Computed values

Formula, Space group, System, Functional, Remark, Result
Nb2LuLaO8, "I-4, tetragonal", -, r²SCAN+rVV10, doubtful, CBM effective mass 8.96 m_e
HgCd5SSe5, "R3, rhombohedral", -, r²SCAN0, -, average volume per atom 28 Å^3/atom
AuIn4Sb5, "Imm2, orthorhombic", on the lattice of In4GaSb5, HSE06, -, mean density of states in a window of roughly ±0.2 eV centred on E_F 0.441 states/eV per atom
AuRh2Zr, "P4/mmm, tetragonal", -, HSE06, -, bulk elastic modulus 213 GPa